amorphous Ga-Zn oxide (Ga:Zn = 2:1), O atom (bonded to 2 Ga and 2 Zn at 1.83 to 2.19 Å), defect-free, quenched sample 1
functional: r2SCAN
remark: such values missed their lab check; a learned potential made the glass; the sign means little, as η is near 1
quadrupole coupling C_Q of ¹⁷O: 3.67 MHz
field-gradient asymmetry η: 0.99

amorphous In-Ga oxide (In:Ga = 3:1), O atom (bonded to 2 In and 1 Ga at 1.84 to 2.13 Å), defect-free, quenched sample 1
functional: LAK on r2SCAN geometries
remark: such values missed their lab check; a learned potential made the glass
quadrupole coupling C_Q of ¹⁷O: 3.64 MHz

a-Ga2O3, O atom (bonded to 3 Ga at 1.85 to 1.92 Å), quenched sample no. 1, free of defects
functional: r2SCAN
remark: such values missed their lab check; a learned potential made the glass
quadrupole coupling C_Q of ¹⁷O: 5.00 MHz
field-gradient asymmetry η: 0.59

InGaZnO4 quenched into the amorphous state at 3 K ps⁻¹, O atom (bonded to 1 In, 1 Ga and 1 Zn; 3.66 Å from the defect) at an O vacancy holding one H (charge -1; as H on metal; the missing O was bonded to 2 Ga and 1 Zn; nearest metals Zn at 1.4 Å, Ga at 1.4 Å, Ga at 2.0 Å, Zn at 3.4 Å and Zn at 3.7 Å)
functional: r2SCAN
remark: such values missed their lab check; a learned potential made the glass; it may ionize in a larger cell; metals trap two of the electrons, and in HSE06 such forms are almost never as stable as charge +1
quadrupole coupling C_Q of ¹⁷O: 4.55 MHz
field-gradient asymmetry η: 0.63

amorphous In-Ga-Zn oxide (In:Ga:Zn = 1:3:2), O atom (bonded to 3 Ga; 2.78 Å from the defect) at an O vacancy holding one H (charge +1; as H on metal; the missing O was bonded to 2 Ga and 1 Zn; nearest metals Ga at 2.0 Å, Ga at 2.0 Å, Zn at 2.9 Å, Ga at 3.2 Å and Ga at 3.3 Å)
functional: HSE06 on r2SCAN geometries
remark: such values missed their lab check; a learned potential made the glass
quadrupole coupling C_Q of ¹⁷O: 6.28 MHz

amorphous In-Zn-O with In:Zn = 1:1, O atom (bonded to 1 In and 2 Zn at 1.90 to 2.08 Å), quenched sample no. 4, free of defects
functional: r2SCAN with semicore states
remark: such values missed their lab check; a learned potential made the glass
quadrupole coupling C_Q of ¹⁷O: 4.20 MHz

amorphous In-Ga-Zn oxide (In:Ga:Zn = 3:1:2), O atom (bonded to 1 In, 2 Ga and 1 Zn; 2.99 Å from the defect) at interstitial H (charge -1; as a hydroxyl; nearest metals Zn at 2.3 Å, Zn at 2.5 Å, In at 2.6 Å, In at 2.6 Å and In at 2.9 Å)
functional: r2SCAN
remark: such values missed their lab check; a learned potential made the glass; it may ionize in a larger cell; metals trap two of the electrons, and in HSE06 such forms are almost never as stable as charge +1; the sign means little, as η is near 1
quadrupole coupling C_Q of ¹⁷O: -3.56 MHz
field-gradient asymmetry η: 0.90

a-InGaZnO (In:Ga:Zn = 2:1:2), O atom (of a hydroxyl; neighbours In at 2.08 Å (which has 4 O), In at 2.15 Å (6 O); H at 0.985 Å; 0.98 Å from the defect) at interstitial H (charge +1; as a hydroxyl; nearest metals Ga at 2.4 Å, In at 2.4 Å, In at 2.7 Å, Zn at 2.8 Å and Zn at 3.0 Å)
functional: r2SCAN
remark: such values missed their lab check; a learned potential made the glass; the sign means little, as η is near 1
quadrupole coupling C_Q of ¹⁷O: 5.16 MHz
field-gradient asymmetry η: 0.81

a-InGaZnO (In:Ga:Zn = 2:1:1), O atom (bonded to 1 In and 2 Ga; 3.16 Å from the defect) at an O vacancy (charge +2; the missing O was bonded to 1 In, 1 Ga and 2 Zn; nearest metals Zn at 1.9 Å, In at 2.4 Å, Zn at 2.8 Å, Ga at 2.8 Å and Ga at 3.6 Å)
functional: LAK on r2SCAN geometries
remark: such values missed their lab check; a learned potential made the glass; includes a lasting rearrangement of the glass
quadrupole coupling C_Q of ¹⁷O: 5.17 MHz

amorphous In-Zn-O with In:Zn = 5:1, O atom (bonded to 3 In; 1.88 Å from the defect) at interstitial H (charge +1; as a hydroxyl; nearest metals In at 2.6 Å, In at 2.7 Å, In at 2.9 Å, In at 3.0 Å and In at 3.2 Å)
functional: r2SCAN
remark: such values missed their lab check; a learned potential made the glass
quadrupole coupling C_Q of ¹⁷O: -2.89 MHz
field-gradient asymmetry η: 0.76

amorphous In-Ga oxide (In:Ga = 1:5), O atom (bonded to 3 Ga at 1.86 to 2.10 Å), defect-free, quenched sample 1
functional: LAK on r2SCAN geometries
remark: such values missed their lab check; a learned potential made the glass; the sign means little, as η is near 1
quadrupole coupling C_Q of ¹⁷O: 3.77 MHz

a-InGaZnO (In:Ga:Zn = 1:1:2), O atom (bonded to 1 In, 1 Ga and 1 Zn; 2.69 Å from the defect) at interstitial H (charge +1; as a hydroxyl; nearest metals Ga at 2.4 Å, Zn at 2.5 Å, Zn at 2.6 Å, Zn at 2.8 Å and Ga at 2.9 Å)
functional: LAK on r2SCAN geometries
remark: such values missed their lab check; a learned potential made the glass; the sign means little, as η is near 1
quadrupole coupling C_Q of ¹⁷O: -3.38 MHz

a-InGaZnO (In:Ga:Zn = 2:1:3), O atom (neighbours Zn at 1.86 Å (which has 3 O), In at 2.15 Å (6 O), In at 2.17 Å (6 O), In at 2.31 Å (5 O); 2.54 Å from the defect) at an O vacancy (charge 0; the missing O was bonded to 2 In, 1 Ga and 1 Zn; nearest metals Ga at 1.7 Å, In at 2.1 Å, In at 2.4 Å, Zn at 2.7 Å and Zn at 2.9 Å)
functional: r2SCAN
remark: such values missed their lab check; a learned potential made the glass; it may ionize in a larger cell
quadrupole coupling C_Q of ¹⁷O: 2.28 MHz
field-gradient asymmetry η: 0.70

amorphous In-Zn-O with In:Zn = 1:2, O atom (bonded to 1 In and 3 Zn; 2.91 Å from the defect) at an O vacancy holding one H (charge +1; as H on metal; the missing O was bonded to 2 In and 2 Zn; nearest metals Zn at 1.9 Å, In at 2.1 Å, In at 2.3 Å, Zn at 2.9 Å and Zn at 3.5 Å)
functional: r2SCAN
remark: such values missed their lab check; a learned potential made the glass
quadrupole coupling C_Q of ¹⁷O: 2.38 MHz
field-gradient asymmetry η: 0.11

a-InGaZnO (In:Ga:Zn = 4:2:3), O atom (bonded to 2 In and 1 Ga; 3.10 Å from the defect) at an O vacancy holding two H (charge +2; as one H on metal and a hydroxyl; the missing O was bonded to 1 In, 1 Ga and 2 Zn; nearest metals Ga at 1.8 Å, Zn at 2.1 Å, In at 2.5 Å, Zn at 2.9 Å and Zn at 3.5 Å)
functional: r2SCAN
remark: such values missed their lab check; a learned potential made the glass
quadrupole coupling C_Q of ¹⁷O: 3.96 MHz
field-gradient asymmetry η: 0.48

a-InGaZnO (In:Ga:Zn = 2:2:1), O atom (bonded to 2 In and 1 Ga at 1.89 to 2.31 Å), quenched sample no. 1, free of defects
functional: HSE06 on r2SCAN geometries
remark: such values missed their lab check; a learned potential made the glass
quadrupole coupling C_Q of ¹⁷O: -3.81 MHz